Computed values

Compound & Method & Shortest nearest-neighbor distance across the interface [Å] & Interfacial dipole [eV] \\
\hline
hexagonal cobalt(0001) on a hexagonal SrAgP(0001) substrate & r2SCAN+rVV10 & 2.23 & 0.465 \\